Simulation summary

[DD-RSH-CAM] normal spinel magnesium thioindate, H interstitial defect (H_i): transition level above valence band (+1/-1) = 2.64 eV, transition level below conduction band (+1/-1) = 0.68 eV
[r2SCAN meta-GGA] BaGe2O5 (barium digermanate) in Cmce: energy above hull = 29 meV/atom, cohesive energy = 5.24 eV/atom, density = 6.13 g/cm³